In-Zn-O in the amorphous phase (In:Zn at. ratio 5:1), O atom (bonded to 3 In; 3.53 Å from the defect) at an O vacancy holding one H (charge -1; as H on metal; the missing O was bonded to 4 In; nearest metals In at 1.9 Å, In at 2.0 Å, In at 2.3 Å, In at 2.9 Å and Zn at 3.7 Å)
functional: LAK on r²SCAN geometries
remark: such values missed their lab check; a learned potential made the glass; it may ionize in a larger cell; metals trap two of the electrons, and in HSE06 such forms are almost never as stable as charge +1
C_Q(¹⁷O): 3.74 MHz

W at the Σ9 (221)[1-10] symmetric tilt boundary in face-centred cubic Ir, 1.13 at/nm² of solute
functional: r2SCAN
remark: this method missed its lab check
most negative segregation energy among the sites, from the most stable site in bulk Ir (negative = attractive): -0.20 eV

amorphous Y2Si2O7, reaction Si-O + NH3 → Si-NH2 + H-O of one molecule with one Si-O bond, at one 1.61 Å bond picked for a low transition state, with the attacked Si bonded to 4 O, and the leaving O to 1 Si and 2 Y at angles of 88° and 141° to the bond
functional: PBE0-D3(BJ) on r²SCAN+rVV10 geometries
remark: the same calculation in r2SCAN+rVV10 missed its lab check on reaction energies; a learned potential made the glass; other bonds change too; the search is unsure in glasses with a metal; the attacked bond doesn't fully break
overall reaction energy from the free gas molecule and guest-free glass to the product (negative if downhill): 0.00 eV

interstitial Cl near the a-Al2O3/a-InGaZnO4 interface, in a-InGaZnO4, 0.9 Å from interface 1, bonded to 1 Ga + 1 Zn for q = +1 and 1 Ga + 1 Zn for q = -1
functional: HSE06
remark: one site in one model; a metastable level; the glass itself may hold the carrier; includes a wider rearrangement of the stack; the defect moves or rebonds away from this site; not converged with the cell's size; this method missed its lab check; includes rebonding
vertical charge transition level above the VBM of amorphous InGaZnO4 (charge 0 → -1): 2.61 eV
reorganization energy in the final charge state, q = 0 → -1: 2.04 eV
mass-weighted displacement ΔQ between charge states 0 and -1: 12.8 amu^½ Å

the aqueous cleavage of the Ga-O bond of Ga(OH)2(H2O)-OGa(OH)2(H2O) (a cluster model of Ga2O3) by H2SO4, 3 further explicit waters, etchant at 1 mol/L, its parts already together, a path on which the metal first binds the new group
functional: LC-ωPBE-D3(BJ)/SMD//B3LYP-D4
remark: this method missed its lab check; the change with temperature is unreliable; the metal has fewer neighbors than in many solids, so may react far more easily than its film; the metal may hold too few waters; ωB97M-V's barriers on metals are below measured ones; forms with a further bridge, which can be much lower, were left out
log10 of the Eyring rate constant per bond (s⁻¹) at 80 °C and 1 M preassociated etchant: 5.0
log10 of the Eyring rate constant per bond (s⁻¹) at 160 °C and 1 M preassociated etchant: 6.4

non-crystalline In–Ga–Zn oxide with [In]:[Ga]:[Zn] = 1:3:6, O atom (bonded to 1 Ga and 3 Zn; 3.71 Å from the defect) at an O vacancy (charge 0; the missing O was bonded to 1 Ga and 2 Zn; nearest metals Zn at 1.3 Å, Ga at 1.6 Å, Ga at 2.8 Å, Zn at 2.9 Å and Zn at 3.4 Å)
functional: r2SCAN
remark: such values missed their lab check; a learned potential made the glass
C_Q(¹⁷O): 5.72 MHz
asymmetry parameter of the nuclear quadrupole interaction: 0.57

gaseous S(NEtMe)2⁺, doublet, cation of: bis(ethylmethylamido)sulfur
functional: ωB97X-D3(BJ)
vibrational zero-point energy: 6.127 eV

O vacancy with added N near the amorphous HfO2/amorphous InGa3Zn2O8 interface, 0.1 Å into the a-HfO2 from interface 2
functional: TASK
remark: one site in one model; shallow levels aren't counted; the passivant doesn't stay bonded at the defect; the defect moves or rebonds away from this site; includes a wider rearrangement of the stack; a more oxidized form may be more stable; its depth differs with its charge
stable charge state at the VBM of amorphous InGa3Zn2O8: 5 e

*AlH(CH3)2Cl → *AlH(CH3)2 + *Cl on Ni2Al3(10-11) (Al-terminated)
functional: harmonic transition-state theory on r²SCAN+rVV10//rev-vdW-DF2
remark: the same calculation in rev-vdW-DF2 missed its lab check on barriers; an earlier saddle may be higher
log10 of the forward rate constant in s⁻¹ at 200 °C: 11.6
log10 of the forward rate constant in s⁻¹ at 300 °C: 11.7
log10 of the forward rate constant in s⁻¹ at 400 °C: 11.7
base-10 logarithm of the per-site reverse rate constant in s⁻¹ at 300 °C and unit coverages: 10.4

sapphire (aluminum(III) oxide), interstitial tantalum, minimum-energy configuration at every charge state
functional: HSE06
remark: the same atoms are lower as another defect; a doubtful state; the supercell may bias an open shell's anisotropy; not checked against measurements
ΔE^f (q = +4, EF = Ev, hydrostatic, ΔV/V0 = -1.5%): 616 meV
ΔE^f (q = +4, EF = Ev, hydrostatic, ΔV/V0 = +1.5%): -602 meV
change in defect formation energy at -2% biaxial strain in the (001) plane for charge state +4, with the Fermi level at the VBM: 1295 meV
change in defect formation energy at +2% biaxial strain in the (001) plane for charge state +4, with the Fermi level at the VBM: -352 meV
change in defect formation energy at -1% strain under uniaxial stress along [100], charge state +4, Fermi level at the VBM: 224 meV
change in defect formation energy at +1% strain under uniaxial stress along [100], charge state +4, Fermi level at the VBM: -66 meV

the reaction Si3H8* → SiH3SiHSiH3* + H* on Si-terminated tetragonal MoSi2(112) precovered with 5.6 I per nm², 1.24 nm² cell
functional: harmonic transition-state theory on optB88-vdW//rev-vdW-DF2
remark: the same calculation in rev-vdW-DF2 missed its lab check on clean surfaces' barriers; the surface itself rearranges; the barrier may be far too high, as the path may not begin at the reactant's lowest pose; the layer rearranges into a higher form than its reference, and a lower one may exist; the search may have missed a lower arrangement of the layer
log10 of the forward rate constant in s⁻¹ at 200 °C: -1.7
log10 of the forward rate constant in s⁻¹ at 300 °C: 0.7
log10 of the forward rate constant in s⁻¹ at 400 °C: 2.4

monoclinic hafnium(IV) oxide, indium-vacancy pair (In_Hf–V_O), charge -3, on the O site with 3 Hf at 2.04 to 2.14 Å, atom: Hf with 6 O at 2.12 to 2.26 Å, 2.0 Å from the defect
functional: r²SCAN ΔSCF
remark: such values missed their lab check, which had only other elements; the frozen core may make Hf's shifts 10 to 20% too large
change in hafnium 4f binding energy from its perfect-crystal value: -2.17 eV
initial-state contribution to the Hf 4f core-level shift relative to the perfect crystal: -1.18 eV
final-state term of the Hf 4f CLS (referenced to the defect-free bulk): -0.99 eV

(110) face of bare tantalum, ordered monolayer of the alkyne C10H18 (R-C≡CH → RCC* + ½ H2, R = octyl)
functional: rev-vdW-DF2
remark: not checked against measurements; a small difference, which magnifies errors
reaction energy per additional molecule as coverage goes from 3.72 to 4.35 nm⁻² (negative if favourable): -4.4 eV
reaction energy per additional molecule as coverage goes from 4.35 to 5.21 nm⁻² (negative if favourable): -3.2 eV

Pca2₁ ZrO2 with La on 3.12% and V on 3.12% of the cation sites, zero stress, one Zr30LaVO64 special quasirandom structure (SQS)
functional: r²SCAN+rVV10
crystal volume per cation-sublattice site: 34.34 Å^3
avg. polar displacement of anions vs. ideal fluorite lattice sites: 0.258 angstrom

zero-bias MIM junction of FE ZrO2(001) (Pca2_1) with W(110) on both sides, 8 cation planes thick, bcc W strained to fit the film, abrupt single-domain model, polarization counted from cubic fluorite, with 1 O removed for each outermost cation at its top interface, polarized away from the top interface
functional: RPBE on r²SCAN+rVV10 geometries
remark: not checked against measurements
internal electric field along the film normal (positive along the polarization): 3.4 MV/cm

hexagonal TiB2 (titanium diboride) [P6/mmm], Rh in solid solution, element-rich limits at μi = μi(pure element) or where a vacancy formation energy reaches zero, other compounds neglected
functional: optB86b-vdW on r²SCAN geometries
remark: the same calculation in r2SCAN missed its lab check; may not be converged with the cell's size; this route is in doubt
Ti-rich equilibrium activation enthalpy of diffusion via V_Ti, with its most stable site as the zero of energy: 10.35 eV
equilibrium activation energy for diffusion by the Ti vacancy mechanism, relative to its most stable site (B-rich limit): 6.75 eV

non-crystalline In–Ga–Zn oxide with [In]:[Ga]:[Zn] = 1:1:2, Zn atom (neighbours O at 1.92, 2.12 and 2.13 Å; H at 1.72 Å; nearest metal Zn at 2.97 Å; 1.72 Å from the defect) at an O vacancy with one H 4.3 Å away (charge -1; as H on metal; the missing O was bonded to 2 In and 2 Zn; the metals nearest to the vacant site are In at 1.7 Å, Zn at 1.9 Å, Zn at 2.0 Å, Zn at 2.6 Å and Zn at 3.3 Å)
functional: r²SCAN ΔSCF
remark: not checked against measurements; a learned potential made the glass; it may ionize in a larger cell; metals trap two of the electrons, and in HSE06 such forms are almost never as stable as charge +1; includes a lasting rearrangement of the glass; without the cell's charged background, about 0.2 eV higher per unit of positive charge
Zn 2p XPS binding energy shift vs. the mean over Zn atoms in the defect-free film: -0.14 eV

the reaction HCOOH* → HCOO* + H* on Mo(321) precovered with 2.4 (Cp) per nm², 1.67 nm² cell
functional: harmonic transition-state theory on r²SCAN+rVV10//rev-vdW-DF2
remark: the same calculation in rev-vdW-DF2 missed its lab check on clean surfaces' barriers; the layer has a lower arrangement that the search missed; any barrier to entering the layer is left out
common logarithm of the reaction probability per surface collision from the gas phase at 300 °C, layer blocking not included: 0.0

gaseous FeCpH(CO)2, name: dicarbonyl(cyclopentadienyl)hydridoiron
functional: G0W0@ωB97X-D3(BJ)//ωB97X-D3(BJ)
remark: not checked against measurements
binding energy of occupied level 19 counted down from the HOMO, degenerate levels counted once: 34.3 eV

heavily doped InSb (F-43m) with 6.25% substitution of In by Si ([Si] = 9.0×10²⁰ cm⁻³), periodically repeated neutral impurity, at the pure host's r2SCAN+rVV10 lattice constants, SOC not included
functional: HSE06 on r²SCAN geometries
remark: this method missed its lab check
ΔEBM (pristine host, rigid-band model, equal electron density): 1.222 eV
rigid-band electron optical effective mass of the undoped host at equal carrier density: 0.201 m₀
unscreened plasma energy Ep for an equal density of conduction electrons in the frozen band structure of the undoped crystal: 2.49 eV

WC [P-6m2], He migration by the interstitial mechanism, at the highest saddle for diffusion along [001], He next to 3 C and 6 W
functional: r2SCAN
d_min(He-C): 1.81 angstrom
d_min(He-W): 2.24 angstrom
He offset from the nearest ideal C position: 1.68 angstrom
jump length of He: 2.84 angstrom

hexagonal Ti (titanium) [P6_3/mmc], open [1-100] step on the (0001) surface, no reconstruction, monolayer-high
functional: PBEsol
remark: not checked against measurements; fitted to a few narrow terraces
step-step interaction coefficient A (energy per unit length A/w², terrace width w): 333 meV Å

HfZrO4 (hafnium zirconate) [Pc], tantalum-vacancy pair (Ta_Hf–V_O), polar orthorhombic phase, Hf and Zr in alternate (001) planes, charge 0, spin 1/2, on the O site with 2 Hf and 2 Zr at a mean 2.19 Å, about C1 symmetry, nucleus: Zr with 6 O at 2.07 to 2.21 Å, 3.32 Å from the atom with the most spin
functional: DD-PBE0 on HSE06 geometries
spin density integrated over the atom's Voronoi cell: 0.035 electrons

a 3-atom Sb cluster on Pt(111), lowest form found, unreacted with the surface
functional: r²SCAN+rVV10
remark: this method missed its lab check; a larger cell may hold a lower, longer shape; the program warned about an electronic state
binding energy per atom relative to isolated adatoms (positive = bound): -0.33 eV
adatom detachment energy (one atom, final state an isolated adatom): -0.47 eV
binding energy per atom relative to free atoms (positive = bound): 4.71 eV

V2N [P-31m], Rh on N's site, the lowest of the inequivalent sites
functional: r2SCAN
QTAIM atomic charge q(Rh): -1.61 e
magnetic moment on the Rh atom: 0 μ_B
trace of the relaxation volume tensor: 13.8 Å^3
d_min(Rh-V): 2.18 angstrom

gaseous CoCp(C2Me2), name: (2-butyne)(cyclopentadienyl)cobalt
functional: binary-encounter-Bethe (BEB) theory on G0W0 levels//ωB97X-D3(BJ)
remark: not checked against measurements; a ground state's spin is unsure
electron-impact total ionization cross section (TICS) at 50 eV: 25.1 Å²
electron-impact total ionization cross section (TICS) at 70 eV: 26.7 Å²
electron-impact total ionization cross section (TICS) at 100 eV: 26.3 Å²
electron-impact total ionization cross section (TICS) at 200 eV: 21.4 Å²
electron-impact total ionization cross section (TICS) at 500 eV: 13.0 Å²
electron-impact total ionization cross section (TICS) at 1000 eV: 8.01 Å²

reaction Hf(HN(CH3)2)(N(CH3)2)3N* → Hf(N(CH3)2)3N* + HN(CH3)2* on Hf/N-terminated HfN(100)
functional: r²SCAN+rVV10//rev-vdW-DF2
remark: the same calculation in rev-vdW-DF2 missed its lab check; only an estimate, as no saddle converged
Ea from the adsorbed reactant: 1.11 eV

Ge(100)-(2×1), with one H on each dimer atom, after adsorbing 1.6 O per nm², 1.28 nm² cell
functional: r²SCAN+rVV10
remark: a rebuilt layer, which a real surface needn't reach
avg. Bader partial charge, added O on 2 Ge: -1.27 e
mean length of the O-Ge bonds formed by added O with Ge coordination number 2: 1.794 angstrom

In-Zn-O in the amorphous phase (In:Zn at. ratio 1:3), In atom (with a share of the trapped electrons; neighbours O at 2.19, 2.23, 2.28, 2.35 and 2.39 Å; nearest metal Zn at 2.67 Å; 1.93 Å from the defect) at an O vacancy holding one H (charge -1; as H on metal; the missing O was bonded to 2 In and 2 Zn; nearest metals Zn at 1.9 Å, In at 1.9 Å, Zn at 2.1 Å, In at 2.4 Å and Zn at 2.7 Å)
functional: r2SCAN
remark: a learned potential made the glass; it may ionize in a larger cell; metals trap two of the electrons, and in HSE06 such forms are almost never as stable as charge +1
ns(defect) − ns(no defect) within the same atom's sphere: 0.12

the aqueous oxidation of the Ge-Ge bond of Ge(GeH3)3-GeH3 (a cluster model of germanium) by H2O2, 3 further explicit waters, etchant at 1 mol/L, one-step oxidation
functional: r²SCAN-D4/SMD//B3LYP-D4
remark: this method missed its lab check; the change with temperature is unreliable; another saddle is lower in this method; ωB97M-V's barriers for Ge and SiGe are far above those from measured etch rates
per-bond log10 TST rate (rate in s⁻¹) for 1 M etchant at T = 80 °C: -9.3

4H-carborundum [P6_3mc], silicon-silicon pair (Si_C–Si_C), 4H polytype, charge +1, Cs symmetry, atom: the defect's Si, with 4 Si as neighbours
functional: r2SCAN
on-site force constant along the stiffest axis (all other atoms fixed): 28.1 eV/Å²
middle eigenvalue of the on-site force-constant matrix with all other atoms held fixed: 27.0 eV/Å²
lowest eigenvalue of the single-atom Hessian (all other atoms frozen): 16.3 eV/Å²

In-Ga-O in the amorphous phase (In:Ga at. ratio 1:5), 60 Ga atoms, quenched, defect-free, sample ID 5
functional: r2SCAN
remark: not checked against measurements; a learned potential made the glass
standard deviation of the initial-state Ga 1s core-level shift across atoms: 0.22 eV
minimum minus mean Ga 1s binding energy in the initial-state approximation: -0.42 eV
initial-state EB,max − ⟨EB⟩ for the Ga 1s level of these atoms: 0.71 eV